crystal & symmetry & method & formation energy from the elements [eV/atom] \\
\hline
Ca$_{4}$NiS$_{6}$ (calcium nickel sulfide) & R$\bar{3}$c, no. 167 & DFT (PBEsol) & -1.55 \\